Calculations on betaII-lithium cobalt silicate with r2SCAN+U yield a modulus of rigidity of 50 GPa and a Young's modulus E of 128 GPa. Calculations on NaBa<sub>4</sub>Lu<sub>3</sub>H<sub>6</sub>O<sub>6</sub> in Im-3m, no. 229 with r2SCAN meta-GGA yield a calculated band gap E<sub>g</sub> of 3.13 eV. Calculations on a (010)-oriented surface of Cs<sub>2</sub>AlAsS in Pbam, no. 55 with HSE06, as a correction to r2SCAN+rVV10 (remark: about 0.7 eV less on a face of like energy) yield an IP (HSE06) of 2.24 eV and a HSE06 electron affinity of the most stable surface of -0.14 eV. Calculations on a (100)-oriented surface of purple plague (AuAl<sub>2</sub>) in Fm-3m, no. 225 with r2SCAN meta-GGA yield a work function Φ of 4.53 eV.